Computed values

DFT (PBEsol) run on Zr₅C₂N₃ (space group R3̄m), +1.5% isotropic strain within the (0001) plane finished: density of electronic states g(E) within roughly 0.2 eV on either side of the Fermi level = 0.252 states/eV per atom, E_strain = 8.588 meV per atom, average in-plane normal stress (+ tensile, − compressive) = 7.464 GPa
DFT-LDA run on ScGe2SbTe5 (space group P3m1) (remark: doubtful: the gap is so narrow that the bands may be inverted) finished: electron band mass = 0.43 mₑ
WC run on ordered Sc₀.₅In₀.₅N (space group R3̄m) finished: volume per atom = 12.0 Å^3/atom
DFT (PBEsol) run on RuCo₂NiSi₈ (space group P4/mmm) (remark: doubtful: it includes the strain energy of another functional's geometry) finished: formation energy per atom = -0.50 eV/atom
MACE-MPA-0+D3(BJ) (machine-learned potential) run on InNbC₂ (space group P6₃mc) (remark: without LO-TO splitting) finished: maximum zone-center phonon frequency (no LO-TO splitting) = 504 cm^-1
r2SCAN meta-GGA run on ordered Mg₀.₇₅Zn₀.₂₅S (space group C2/m), -2.4% isotropic strain within the (010) plane (remark: doubtful) finished: electron band mass = 0.35 mₑ
PBE+D3(BJ) run on Sb₂Te₃ (space group R3̄m), -1% isotropic strain within the (0001) plane finished: E_strain = 1.447 meV per atom, average in-plane normal stress (+ tensile, − compressive) = -0.740 GPa
DFT-LDA run on PbGeO₂ (space group Cm), at 2 GPa finished: volume per atom = 15.3 Å^3/atom